Computed values

At the r2SCAN+rVV10 level, Y<sub>2</sub>Sc<sub>2</sub>As<sub>3</sub>S (Cmmm, #65) (remark: doubtful: it includes the strain energy of another functional's geometry) shows a mixing enthalpy with respect to Cmmm Sc<sub>4</sub>As<sub>3</sub>S and Cmmm Y<sub>4</sub>As<sub>3</sub>S of 53.01 meV atom⁻¹.